Simulation summary

pristine copper (111) substrate, surface Cu atom (bonded to H and 9 Cu, and to Si of the adsorbate; 0.1 Å above the adsorbate-free surface's top heavy atom; one of 2 alike) beside intact adsorbed SiH3Cl, coverage 1.14 per nm² by PBEsol ΔSCF on r2SCAN+rVV10 geometries (remark: its lab check passed, but had no case like this; at best metastable, as a reacted form is lower) -> EB(Cu 2p3/2) (EF = 0, calibrated to one experimental line) 933.43 eV, copper 2p3/2 core-electron binding energy shift (ΔCEBE) from the same level in the substrate 0.62 eV